crystal & space group & system & method & remark & result \\
\hline
MgSn$_3$O$_4$ & Cm, monoclinic & 2D slab, 1-layer slab & r2SCAN+D3(BJ)-ATM & doubtful & electron affinity (EA) 2.96 eV \\
(010) CdZnTe$_2$ surface & Cm, monoclinic & 8.8 Å thick & PBEsol & - & ionisation energy 5.24 eV \\